PBEsol run on hexagonal NbMoN2 (P-6m2), In substituting for Mo (In_Mo), 1/9 substitution finished: density of states within about 0.4 eV of the Fermi level = 0.394 states/eV per atom